Computed values

the reaction CH2NH2* → CH2NH* + H* on Co/Si-terminated CoSi(100) was studied in harmonic transition-state theory on RPBE//rev-vdW-DF2, where its log10 k_f(200 °C) in s⁻¹ equals 0.0, its log10 k_f(300 °C) in s⁻¹ equals 2.3, its log10 k_f(400 °C) in s⁻¹ equals 4.0 and its common logarithm of the rate constant of the back reaction in s⁻¹ per site, at 300 °C and unit coverages equals 2.2.